Computed values

Lu$_4$ZrTi$_3$O$_{14}$ (lutetium zirconium titanium oxide) (space group R$\bar{3}$m, #166) / GGA-PBEsol / median optical transition energy 7.255 eV
Al2Ga2TeSeS2 (space group Cm) / PBE0 / median optical transition energy 6.582 eV
Cd$_2$Zn$_4$S$_3$Se$_3$ (space group Cm, #8) / HSE / median optical transition energy 6.769 eV
Mg$_4$Ag$_2$InGaS$_8$ (space group Amm2, #38) / MN12-SX / median optical transition energy 7.455 eV
MgGa$_2$SnN$_4$ (magnesium gallium tin nitride) (space group Pmm2, #25) / HSE / median optical transition energy 8.173 eV
GaAl2N3 (space group Cc) / HLE16 / median optical transition energy 9.053 eV
Ba$_2$RaAl$_3$Si$_3$H$_3$ (space group R3, #146) / SCAN0 / median optical transition energy 4.309 eV
Al$_4$Ga$_2$AsP$_5$ (space group P1, #1) / HSE / median optical transition energy 5.490 eV
Cu$_3$AgZn$_2$Zr$_2$Se$_8$ (space group C2, #5) / MN15 / median optical transition energy 6.579 eV
Ta$_2$Nb$_2$SeS$_{11}$ (space group Pm, #6) / MVS / median optical transition energy 3.285 eV
monoclinic Ag2BeSe2SiTe2 (space group C2) / r²SCAN / median optical transition energy 4.734 eV / alloy formation enthalpy from the I$\bar{4}$ parent compounds BeAg$_2$SiTe$_4$ and BeAg$_2$SiSe$_4$ 14.06 meV atom⁻¹
Mg2AgGaSe4 (space group I-42m) / HSE / median optical transition energy 6.787 eV
Bi2SiO5 (space group Cmc21) / GW (G₀W₀@HSE06) / median optical transition energy 8.816 eV
Ga3NP2 (space group I-4m2) / r²SCAN / median optical transition energy 5.237 eV
BaLuAgS$_3$ (barium lutetium silver sulfide) (space group Cmcm, #63) / HSE / median optical transition energy 6.353 eV
In$_4$Al$_2$P$_2$Sb$_3$As (space group Pm, #6) / TPSSh / median optical transition energy 4.120 eV
tetragonal Ag2BeSiTe4 (space group #82) / DFT-LDA / median optical transition energy 3.531 eV
TiTeSe4O12 (space group P-1) / HSE / median optical transition energy 7.529 eV
Na$_2$AlBS$_4$ (space group C2, #5) / EV93 / median optical transition energy 7.008 eV
Ir$_3$RhP$_8$ (iridium rhodium phosphide) (space group P1, #1) / LC-ωPBE / median optical transition energy 9.697 eV
Be$_2$Si$_2$SbAs$_3$ (space group C2, #5) / GGA-PBEsol / median optical transition energy 3.962 eV
Ag$_2$CuVTe$_4$ (silver copper vanadium telluride) (space group P$\bar{4}$2m, #111) / BEEF-vdW / median optical transition energy 2.700 eV
Ca$_6$PtO$_8$ (calcium platinum oxide) (space group Fm$\bar{3}$m, #225) / MS0 / median optical transition energy 8.714 eV
RuOs$_2$P$_{12}$ (ruthenium osmium phosphide) (space group P$\bar{1}$, #2) / B3LYP / median optical transition energy 5.657 eV
cubic BAs (space group F-43m) / GW (G₀W₀@HSE06) / median optical transition energy 6.655 eV
Al$_4$C$_3$ (aluminum carbide) (space group C2/m, #12) / r2SCAN0 / median optical transition energy 7.907 eV
Na$_6$AsPS$_8$ (space group Pm, #6) / N12 / median optical transition energy 6.910 eV / alloy formation enthalpy from the Pmn21 parent compounds Na$_3$AsS$_4$ and Na$_3$PS$_4$ 0.371 meV atom⁻¹
HfZr2TiSi4O16 (space group P-4m2) / HSE / median optical transition energy 11.19 eV / alloy formation enthalpy from the I$\bar{4}$m2 parent compounds ZrTiSi$_2$O$_8$ and HfZrSi$_2$O$_8$ 3.782 meV atom⁻¹
Na$_3$PS$_4$ (space group Pmn2$_1$, #31) / HSE / median optical transition energy 8.659 eV
AgLiCdSiSe$_2$S$_2$ (space group P1, #1) / mBJ / median optical transition energy 6.889 eV
Mg$_2$TeSe (space group P4/mmm, #123) / MS1 / median optical transition energy 5.366 eV / alloy formation enthalpy from the Fm$\bar{3}$m parent compounds MgSe and MgTe 57.17 meV atom⁻¹
Mg$_4$Te$_3$Se (space group Pm$\bar{3}$m, #221) / GGA-PBEsol / median optical transition energy 4.419 eV / alloy formation enthalpy from the Fm$\bar{3}$m parent compounds MgSe and MgTe 37.52 meV atom⁻¹